LC-ωPBE run on ordered ZrS0.8Se1.2 (space group P3m1) finished: calculated direct gap Eg,dir = 6.376 eV
DFT-HSE06 run on alpha-strontium metasilicate, uniaxial [010] strain of +2.4%, laterally clamped finished: calculated direct gap Eg,dir = 6.377 eV
DFT (LDA) run on LiAgPb2Cl6 (lithium silver lead chloride) (space group R3) finished: calculated direct gap Eg,dir = 3.118 eV
HSE06+D3 run on carbon diselenide (space group Cmce) finished: calculated direct gap Eg,dir = 3.278 eV, direction-averaged hole mass mh (harmonic mean) = 1.028 m0
mBEEF run on Hf2PtNiSi2 (hafnium platinum nickel silicide) (space group R3m), in the unit cell of Ti2PtNiSi2 finished: calculated direct gap Eg,dir = 1.469 eV
HSE12s run on Cs2ScBr5 (space group P4/mmm), on the lattice of Cs2ScCl5 finished: calculated direct gap Eg,dir = 4.232 eV
DFT-HSE06 run on CaPb4Se5 (calcium lead selenide) (space group I4/m) finished: calculated direct gap Eg,dir = 1.599 eV, optical transition energy (median) = 3.634 eV
DFT (LDA) run on ordered Cd0.5Zn0.5S (space group P3m1), (0001) in-plane biaxial strain of +1% finished: calculated direct gap Eg,dir = 1.480 eV
r2SCAN+rVV10 run on FeC6Sn2N6 (space group P-3) finished: calculated direct gap Eg,dir = 3.834 eV
mBJ run on Cd2SSe (space group R-3m), +4.5% shear strain between [1-100] and [11-20] finished: calculated direct gap Eg,dir = 1.081 eV
DFT (LDA) run on MgGeIn2O5 (space group P3m1), in the unit cell of CdGeIn2O5 finished: calculated direct gap Eg,dir = 1.196 eV
N12-SX run on WCl6 (space group R-3) finished: calculated direct gap Eg,dir = 2.971 eV
PBEsol0 run on antiperovskite Sr3GeO (space group Pnma) (remark: doubtful: the k-mesh, or the interpolation on it, may be too coarse) finished: calculated direct gap Eg,dir = 1.370 eV
HSE06+D3(BJ) run on C4H6S2 (space group Fdd2) finished: calculated direct gap Eg,dir = 4.923 eV
DFT-HSE06 run on SnHg2Be3Se6 (tin mercury beryllium selenide) (space group C2) finished: calculated direct gap Eg,dir = 1.720 eV
DFT-r2SCAN run on LuSF (space group R-3m) finished: calculated direct gap Eg,dir = 3.600 eV
HSE06+D3 run on C8H18N2Se4 (space group C2/m) finished: calculated direct gap Eg,dir = 2.644 eV
HSE06+D3 run on C4F6 (space group R-3m), (0001) in-plane biaxial strain of +3%, no out-of-plane cell relaxation finished: calculated direct gap Eg,dir = 7.753 eV, ΔE vs. the undeformed cell = -0.497 meV/atom, average in-plane stress (tensile positive) = 0.433 GPa
DFT (LDA) run on Ba2SrHgO4 (barium strontium mercury oxide) (space group P2/m) finished: calculated direct gap Eg,dir = 1.223 eV
GW (G0W0 from r2SCAN) run on stannite HgCu2SiTe4, at 2 GPa finished: calculated direct gap Eg,dir = 0.759 eV
DFT-PBEsol run on Zn3Cd3S2Se4 (space group Pm) finished: calculated direct gap Eg,dir = 0.669 eV
AM05 run on Ni2In-type strontium fluoride (space group P63/mmc) finished: calculated direct gap Eg,dir = 5.983 eV
HSE06+D3 run on YbOCl (space group R-3m), -3% uniaxial strain along [11-20] (remark: 4f levels left out) finished: calculated direct gap Eg,dir = 6.505 eV, direction-averaged hole mass mh (harmonic mean) = 1.799 m0, ΔE vs. the undeformed cell = 6.947 meV/atom, uniaxial stress σ (positive in tension) = -4.039 GPa
r2SCAN+rVV10 run on SnS2O8 (space group C2/m) finished: calculated direct gap Eg,dir = 3.680 eV
PBE0 run on C4Cl4S3 (space group P-1), (001) in-plane biaxial strain of +0.75% finished: calculated direct gap Eg,dir = 4.043 eV
DFT-HSE06 run on monoclinic AgCNS, uniaxial strain ε = -3% along [100] finished: calculated direct gap Eg,dir = 3.843 eV
DFT (LDA) run on C26H18N4Ni (space group Cmc21) finished: calculated direct gap Eg,dir = 1.280 eV
GLLB-SC run on SnZn2GeN4 (space group Pmn21), (010) in-plane biaxial strain of +2.25% finished: calculated direct gap Eg,dir = 1.452 eV
DFT-r2SCAN run on KRbC2O2 (space group Cmcm), uniaxial strain ε = -3% along [010] finished: calculated direct gap Eg,dir = 2.933 eV
HSE06+D3(BJ) run on rhombohedral lanthanum oxyfluoride finished: calculated direct gap Eg,dir = 5.846 eV
DFT-r2SCAN run on CaGaAsO (space group P63mc), +0.75% shear strain between [0001] and [1-100] finished: calculated direct gap Eg,dir = 2.202 eV
DFT-HSE06 run on AuCa2O2I (space group R-3m), (10-10) in-plane biaxial strain of +1.5% finished: calculated direct gap Eg,dir = 3.587 eV, optical transition energy (median) = 7.523 eV